Simulation summary

MgCd2Te3 (space group Cmc2_1, #36), (110) face, 13.5 Å slab by DFT-HSE06 → surface formation energy 0.25 J/m2
Pd8SbTe2, (100)-oriented film, roughly 7 angstroms thick, using the ordered phase's crystallographic axes, outermost tellurium atoms replaced by selenium by DFT-PBEsol → avg. NN distance r_NN 2.554 Å, thickness between the outermost atoms 5.266 Å, minimum distance d_min from a substitution site to any atom in the rest of the slab 2.430 Å
K2SiAs2 (space group Ibam, #72), Se_{As} center, sublattice concentration 1/12 by DFT-HSE06 → calculated energy gap between occupied and unoccupied states 0.865 eV, M_tot per cell 1 μB, largest single-site spin moment (m_max) 0.194 μB
ordered BaAg2Ga1.5Al0.5 (space group C222, #21), neutral V_{Ag} center (site 1 of 3), 30-atom simulation cell by DFT-PBEsol → electronic DOS in a window of about ±0.4 eV centered on the Fermi energy 0.597 states/eV per atom